Crystal & Case & Functional & Remark & Result \\
\hline
thermal (non-plasma) ALD of NiSi on Ni/Si-terminated NiSi(010), b < a < c, using Ni(Me-amd)2 and then SiH3Cl & doses: 10 Pa for 2 s then 100 Pa for 10 s, with 5 s purges, Me-amd: N,N'-dimethylacetamidinate & a mean-field microkinetic model on optB88-vdW//rev-vdW-DF2 (worse than guessing on published processes) & this model missed its lab check; growth from the precursor alone may be false; the precursor already loosens a ligand as it lands; the model has no sink for the precursor's carbon, so any that stays limits growth; some by-products' volatility is assumed; saturation is unsure, as dense layers rebuild the surface; self-limited growth, off the film's composition, with solid Si3N4 favoured & net Ni growth per cycle (100 °C) 0.97 atoms/nm²; net Si growth per cycle (100 °C) 1.9 atoms/nm² \\
thermal ALD of Ni on an Ni(111) substrate with sequential NiCp2 and CH3CH(CH3)OH exposures, NiCp2 first & doses: 10 Pa for 2 s then 100 Pa for 10 s, with 5 s purges & a mean-field microkinetic model on rev-vdW-DF2 (worse than guessing on published processes) & this model missed its lab check; may miss an oxide, with no Hubbard U; the model has no sink for the precursor's carbon, so any that stays limits growth; no growth of Ni, with solid C favoured; that may be false, as this functional puts deposition too far uphill & net Ni growth per cycle (100 °C) 0.00 atoms/nm²; net Ni growth per cycle (200 °C) 0.00 atoms/nm²; net Ni growth per cycle (300 °C) 0.00 atoms/nm²; net Ni growth per cycle (400 °C) 0.00 atoms/nm² \\